Calculated properties

Within r2SCAN meta-GGA, Pt7 S8 Sb1 in No. 1 (far pair) is found to have a pair interaction energy E_int (negative values indicate attraction) of 0.638 eV.
Silver substituting for cadmium (next to 1 S and 3 Te) in Cd1 Mg1 S1 Te1 in No. 160 (1 in 8) was studied in DFT (PBEsol) (remark: doubtful: the moment doesn't fit the electron count, so bands are partly filled on this k-mesh), where its calculated maximum bandgap in the neighbourhood of the Fermi energy equals 0.213 eV and its calculated E_LUMO − E_HOMO equals 0.000 eV.
Within HSE06 hybrid DFT, ZrRhAl5 in P4/mmm is found to have a ΔE_f of -0.76 eV atom⁻¹.
The (001) facet of C3 Fe1 La3 in No. 63 (5.4 Å film) was studied in PET-OMat-S (machine-learned potential), where its surface formation energy equals 0.59 J m-2.